PH₃/4H-SiC(112̄0) (bare) (coverage 0.93 per nm², reacted: split into PH2 (on C) and H (on Si), 1 P-H bond opened) was studied in RPBE-D3//r²SCAN+rVV10 (remark: the same calculation in r2SCAN+rVV10 missed its lab check; other products may be lower), where its reactive adsorption energy E_ads vs. gas-phase adsorbate (more negative = stronger binding) equals -2.42 eV.
Within r²SCAN ΔSCF on r²SCAN+rVV10 geometries, a Ta atom (in C8H24N4Ta; bonded to 4 N, and to Ge of the surface) of reacted Ta(NMe2)5 (split into C8H24N4Ta (on Ge) and C2H6N (on Ge)) on bare Ge(100), with buckled dimers (p(2×2)) (coverage 0.78 per nm²) (remark: its lab check passed, but had no case like this; its calibration, in a metal, may not carry over; other products may be lower; less sure, as electrons probably drifted into a level that the hole pulls down; less sure for a transition metal in a compound) is found to have an E_B(Ta 4f7/2) (adsorbate-free surface E_vac = 0, calibrated to one experimental line) of 29.40 eV.